First-principles data

chalcopyrite silver indium sulfide (space group I-42d), +2% strain along the [100] axis, no transverse cell relaxation | r²SCAN | lowest optical-branch frequency at the BZ center (negative for an imaginary mode): 33.79 cm-1
CeNiO3 (space group R-3c) | MS1 (remark: not the ground state; doubtful: it includes the strain energy of another functional's geometry) | formation energy per atom: -2.31 eV/atom